Calculated properties

When a surface W atom (bonded to 10 W, and to 2 C of the adsorbate; 0.1 Å above the adsorbate-free surface's top heavy atom) beside the adsorbed product of the step CoCp(CO)2 → Co(C5H5)(CO)* + CO* on bare W(110) (coverage 0.88 per nm²) is calculated with r²SCAN ΔSCF on r²SCAN+rVV10 geometries (remark: its lab check passed, but had no case like this; the product may have lower forms), the W 4f7/2 XPS peak position on a Fermi-referenced binding-energy scale calibrated with one measured line is 31.26 eV, the XPS chemical shift of W 4f7/2 from the substrate component is -0.13 eV, the W 4f7/2 core-level shift excluding final-state screening, relative to the same line of the substrate is -0.04 eV and the W 4f7/2 XPS shift due to final-state effects, measured from the substrate's own peak is -0.09 eV.